compound & space group & system & theory & remark & result \\
\hline
an isolated pair of neutral P and Kr atoms & - & lowest electronic state found, relative to the separate atoms & scalar-relativistic r2SCAN & not checked against measurements & interaction energy (1.8 Å apart) 5.279 eV; interaction energy (2 Å apart) 2.976 eV; interaction energy (2.2 Å apart) 2.053 eV; interaction energy (2.4 Å apart) 1.511 eV; interaction energy (2.6 Å apart) 0.843 eV; interaction energy (2.8 Å apart) 0.458 eV \\
polar orthorhombic hafnium oxide & #29 & nearest-neighbor C_O–V_O pair, charge -1, spin 1/2, on the O site with 3 Hf at a mean 2.10 Å and the O site with 4 Hf at a mean 2.18 Å, about C1 symmetry, nucleus: Hf with 6 O at 2.09 to 2.29 Å and 1 C at 2.13 Å, 6.33 Å from the atom with the most spin & DD-PBE0 on HSE06 geometries & hardly checked against measurements for such a metal; this charge is never the stable one; the electron may be partly the host's own; the orbital term is left out, and may be large; the isotropic part lacks core polarization & isotropic ¹⁷⁷Hf hyperfine coupling a 45.4 MHz; axial ¹⁷⁷Hf hyperfine coupling b (A∥ = a + 2b) 1.55 MHz \\
a-In–Ga–Zn–O with cation ratio In:Ga:Zn = 1:1:4 & - & O atom (bonded to 1 In, 1 Ga and 1 Zn; 3.94 Å from the defect) at an O vacancy (charge 0; the missing O was bonded to 1 In, 1 Ga and 1 Zn; nearest metals Ga at 1.4 Å, Zn at 1.5 Å, In at 2.8 Å, Ga at 3.3 Å and Zn at 3.5 Å) & r2SCAN meta-GGA & such values missed their lab check; a learned potential made the glass & quadrupole coupling C_Q of ¹⁷O 5.13 MHz; field-gradient asymmetry η 0.75 \\
uncovered (111) face of rhodium & - & surface Rh atom (bonded to 9 Rh, and to C and Co of the adsorbate; 0.2 Å above the adsorbate-free surface's top heavy atom; one of 2 alike) beside reacted dicobalt hexacarbonyl tert-butylacetylene (split into C10H10Co2O4 (on Rh) and 2 × CO (on Rh)), θ = 1.01 nm⁻² & r2SCAN ΔSCF on r2SCAN+rVV10 geometries & its lab check passed, but had no case like this; other products may be lower & core-level Rh 3d5/2 binding energy (from the Fermi level, calibrated to one measured line) 306.94 eV; core-level Rh 3d5/2 binding-energy shift (relative to the substrate's own line) -0.28 eV; initial-state part of the Rh 3d5/2 shift (relative to the substrate's own line) -0.45 eV; final-state (screening) part of the Rh 3d5/2 shift (relative to the substrate's own line) 0.17 eV \\
3C-SiC & F-43m & interstitial B, charge +3, no free-carrier scattering & r2SCAN + T-matrix and Boltzmann transport & this method missed its lab check on dopants that give free carriers; the defect's scattering is probably a little low; may not be converged in the phonon mesh & lattice thermal conductivity at 300 K (1e17 defects/cm³) 505 W/(m K); lattice thermal conductivity at 300 K (1e18 defects/cm³) 500 W/(m K); lattice thermal conductivity at 300 K (1e19 defects/cm³) 464 W/(m K); lattice thermal conductivity at 300 K (1e20 defects/cm³) 342 W/(m K); lattice thermal conductivity at 300 K (1e21 defects/cm³) 205 W/(m K) \\
loss of one H atom from adsorbed CH2CHCH to the Co/Si-terminated CoSi(100) surface, leaving CH2CHC* and H* & - & - & r2SCAN+rVV10//rev-vdW-DF2 & not checked against measurements; the slab's lower magnetic state isn't used & reaction energy (each species adsorbed separately) 0.45 eV \\
cubic Cu2 Li1 Si1 & #225 & - & RPBE & not checked against measurements & electron-phonon coupling constant λ 0.293; transport electron-phonon coupling constant λ_tr 0.305; logarithmic average phonon energy ω_log 17.9 meV \\
adsorbed molybdenum cluster of 5 atoms on the clean W-terminated WC(0001) surface & - & most favorable adsorption geometry found, cluster unreacted with the surface & RPBE & the same calculation in r2SCAN+rVV10 missed its lab check & binding energy per atom against isolated adatoms (positive if bound) 0.41 eV; energy to detach one atom as an isolated adatom 0.29 eV; energy per atom relative to the bulk metal 0.87 eV; binding energy per atom against free atoms (positive if bound) 4.78 eV; energy to split into adsorbed clusters of 3 and 2 atoms 1.05 eV \\